{"formula": "In at the Σ9 (111)/(-1-15)[1-10] asymmetric tilt grain boundary in fcc Cu", "case": "one solute atom per 1.00 nm²", "xc": "DFT (PBEsol)", "remark": "the same calculation in r2SCAN missed its lab check", "energy change on moving the solute from a substitutional site in bulk Cu to the most stable segregation site [eV]": -0.65}
{"formula": "In at the coincidence interface of Cu(111) with N-terminated wurtzite AlN(000-1)", "case": "one solute atom per 0.72 nm², matched at 13:9 surface cells, rotated by 13.9°, AlN strained by -2.2% and -2.2%", "xc": "r2SCAN meta-GGA", "remark": "not checked against measurements; an idealized interface, with no sites tried inside the AlN; the cell's two interfaces act on each other across the thin layer", "energy change on moving the solute from a substitutional site in bulk Cu to the most stable segregation site [eV]": -1.00}